Task: estimate the r²SCAN result for a HfN2(001) slab [No. 140].
Answer: E_vac − EF 4.81 eV

Task: estimate the r2SCAN+rVV10 result for Sr2In2Ta3O10 [No. 139].
Answer: atomic volume 15.6 Å3/atom